Simulation summary

1. barium aluminum tantalum oxide (Ba₂AlTaO₆) in Fm-3m: SevenNet-l3i5 (machine-learned potential) heat of formation -3.0 eV/atom
2. SbNb₂AsO₁₀ in Pm: DFT (PBEsol) (remark: doubtful: it includes the strain energy of another functional's geometry) heat of formation -1.7 eV/atom